First-principles data

Sc4CNO2 (I4/mmm), Y(Sc) (next to 1 C, 1 N and 4 O), 1-in-16 replacement by GAM -> D(E) averaged from about 0.4 eV below to about 0.4 eV above EF 0.216 states/eV per atom
Sc3In7 (P-1) by HSE06 -> D(E) averaged from about 0.4 eV below to about 0.4 eV above EF 0.425 states/eV per atom
IrCu3Al6, (11-20)-oriented slab, about 8 Å thick, with gallium in place of the outermost aluminum by LDA -> work function Φ 4.78 eV
GaBSi4P2 (I-4) by LDA -> enthalpy of formation -0.07 eV atom⁻¹
HfTaSi (I4/mmm) by r2SCAN -> atomic volume 17.7 Å3/atom
Zr3TiSeTe7 (P3m1), Ti(Te)^0 (site 6 of 7), 36-site supercell, all Δμ = 0 relative to the elemental phases by LDA (remark: doubtful: it includes the strain energy of another functional's geometry) -> formation energy E_f 3.66 eV
CaMgS2, (001) film, about 8 Å thick (on the ordered crystal's own axes), with Mn for the outermost Mg by HISS -> largest local spin magnetic moment μ_spin 4.507 μB
kappa-phase Zr9Mo4O3, Hf(Zr) (14-fold site), 1-in-18 replacement by PBEsol -> D(E) averaged from about 0.4 eV below to about 0.4 eV above EF 0.690 states/eV per atom
BiSeBr (P3m1), 2D sheet, 1-layer slab by HSE06+D3 (remark: doubtful) -> E_vac − E_VBM 6.68 eV
BiPS (Pnma) by PBEsol -> D(E) averaged from about 0.4 eV below to about 0.4 eV above EF 0.138 states/eV per atom
CaMg2AsSb (P3m1) by HSEsol -> calculated direct band gap 1.623 eV
Mg14NiSn (Amm2), V(Mg)^0 (site 1 of 7), 32-atom supercell by r2SCAN+rVV10 -> D(E) averaged from about 0.4 eV below to about 0.4 eV above EF 0.378 states/eV per atom
Sc2Co3Ge (P6_3/mmc) by SevenNet-0 (machine-learned potential) -> C44 39.41 GPa, largest normal-mode wavenumber at the simulation cell's Brillouin-zone center 315.1 cm⁻¹, polycrystalline Poisson's ratio ν (Hill average) 0.340, polycrystalline longitudinal sound velocity 5.315 km s⁻¹, vt (polycrystal) 2.618 km s⁻¹, Debye temperature derived from elastic moduli 361.5 K
Ti3Ga (Pm-3m), (111) surface, 9.2 Å film by r2SCAN+SOC -> surface energy 2.00 J/m2
Y5InGa2 (Fmmm), Tl(In), 1-in-4 replacement by HSEsol -> D(E) averaged from about 0.4 eV below to about 0.4 eV above EF 0.631 states/eV per atom
HfZrS2Se2 (Pm), sheet, 2 layers by HISS -> calculated direct band gap 1.750 eV, hole conductivity effective mass (directional harmonic mean) 0.241 m_e